Computed values

We ran DD-r2SCAN on Ta on Al's site in α-Al2O3 in R-3c (net spin 1 μB at charge +1 and 2 μB at charge 0) (remark: such barriers missed their lab check, and real ones can be far lower) and found that its classical activation energy for electron capture at charge +1, from the CC diagram is 1.24 eV and its Marcus barrier height for electron trapping at the defect with charge +1 is 1.21 eV.
We ran HSE06 on a nearest-neighbor F_i–Ca_Hf pair in baddeleyite-type hafnium oxide (spin magnetic moments of 1 and 0 μB in charge states -2 and -3, respectively, metastable in charge state -3) (remark: one charge is never the lowest (negative U); such barriers missed their lab check, and real ones can be far lower) and found that its classical activation energy for electron capture at charge -2, from the CC diagram is 0.29 eV and its Marcus barrier height for electron trapping at the defect with charge -2 is 0.44 eV.